Computed values

Calculations on YAg2GaS4 (I-4) with HSE06 yield a volumetric mass density of 4.282 g/cm3, an average nearest-neighbor distance of 2.402 angstrom, a length of lattice vector a of 5.803 angstrom, a unit-cell edge length c of 11.58 angstrom and a mean distance between the yttrium site and the 4 closest atoms of 2.609 angstrom.
With HSE06, we obtain for AlB2P3 (P3m1) (at 2.5 GPa) (remark: doubtful) a calculated E_g of 0.30 eV.
Calculations on CaIn₂SnO₆ (R3) (under 9 GPa pressure) with HSE06 yield a calculated smallest direct gap of 3.805 eV.
With WC, we obtain for Mg₂Pd₃Si (R3̄m) a DOS within ~0.4 eV of E_F of 0.263 states/eV per atom.
Calculations on HfNi4 (I4/m) (on the lattice of TaNi4) with HSE06 (remark: without LO-TO splitting) yield an ω_max(Γ) of 261 1/cm.
With PET-OMAD-S (machine-learned potential), we obtain for AgBiSnS₄ (Imma) a heat of formation of -0.34 eV/atom.
With r2SCAN, we obtain for Ag₃AuSe₂ (R3̄c) (constrained to the Na₃AuSe₂ lattice) a frequency of the lowest Γ-point optical mode (negative values denote imaginary frequencies) of -31.63 1/cm, an average ε_∞ of 8.833 and a polarization-averaged long-wavelength refractive index of 2.972.
Calculations on ZnPb₂Br₅Cl (Cm) with PBEsol yield a conduction-band effective mass of 0.50 m0.
With rVV10+SOC, we obtain for RaMgPH (P3m1) (+1% (0001) biaxial strain) an E_strained − E_unstrained of 1.553 meV per atom and a mean in-plane stress (negative in compression) of 1.037 GPa.
Calculations on Sr8RuPt3 (Pm-3m) with PBEsol yield a heat of formation of -0.30 eV/atom.
With MS-B86bl, we obtain for C16 RhZr₂ a calculated E_g of 0.00 eV. In the lab, it shows a band gap of 0 eV (a metal, no gap).
Calculations on HfTa2Nb3C6 (P4/mmm) with PBEsol (remark: without LO-TO splitting) yield an ω_max(Γ) of 643 1/cm.
With HSE06, we obtain for Y₂Ni₂Cu (Immm) a frequency of the lowest Γ-point optical mode (negative values denote imaginary frequencies) of 112.5 1/cm.
With HSE06, we obtain for lithium hexafluoroarsenate (LiAsF₆) (Fm3̄m) (constrained to the LiPF₆ lattice) a frequency of the lowest Γ-point optical mode (negative values denote imaginary frequencies) of -86.43 1/cm.
Calculations on W₄Nb₃Mo (Cm) (-0.75% (001) biaxial strain) with PET-MAD-S 1.6 (machine-learned potential) yield a frequency of the lowest Γ-point optical mode (negative values denote imaginary frequencies) of 129.6 1/cm.
With r2SCAN, we obtain for Hf₅Cd (P4/mmm) (under uniaxial strain of +2% in the [100] direction, other dimensions fixed) an average nearest-neighbor distance of 3.132 angstrom, a min. Hf–1NN distance of 3.123 angstrom and a longest Hf bond length in the first coordination shell of 3.224 angstrom.